Calculated properties

| Formula | Symmetry | System | Theory | Remark | Result |
|---|---|---|---|---|---|
| nickel(II) pyrovanadate (Ni2V2O7) | P-3, no. 147 | (0001) surface plane | HSE06, as a correction to r²SCAN+rVV10 | - | ionisation energy by HSE06 9.74 eV; electron affinity by HSE06 at the most stable face 7.29 eV |
| Mo3RbO9 | C2, no. 5 | (001) surface plane, atoms: as cut | HSE06, as a correction to r²SCAN | - | ionisation energy by HSE06 3.63 eV; electron affinity by HSE06 1.13 eV |
| NbNiF8 | P-1, no. 2 | (001) surface plane | HSE06, with the vacuum from r²SCAN+rVV10 | - | ionisation energy by HSE06 10.17 eV; electron affinity by HSE06 at the most stable face 8.22 eV |
| CuNbMo2S6 | Pnma | (100) surface, against: TiO2 | HSE06, as a correction to r²SCAN+rVV10 | - | ionisation energy by HSE06 4.54 eV; electron affinity by HSE06 3.56 eV |
| neodymium scandium oxide (NdScO3) | Pnma, no. 62 | (100) surface plane, against: InP | HSE06, as a correction to r²SCAN | 4f levels left out | ionisation energy by HSE06 7.06 eV; electron affinity by HSE06 0.91 eV |
| WSi2N4 | P63/mmc, no. 194 | (0001) surface plane | HSE06, as a correction to r²SCAN+rVV10 | - | ionisation energy by HSE06 5.41 eV; electron affinity by HSE06 2.84 eV |
| Mo2W3O15 | P21/m, no. 11 | (001) surface plane | HSE06, as a correction to r²SCAN+rVV10 | - | ionisation energy by HSE06 9.50 eV; electron affinity by HSE06 at the most stable face 6.90 eV |
| lutetium hafnate (Lu2Hf2O7) | Ama2, no. 40 | (110) surface plane, against: InP | HSE06, as a correction to r²SCAN | - | ionisation energy by HSE06 7.46 eV; electron affinity by HSE06 2.17 eV |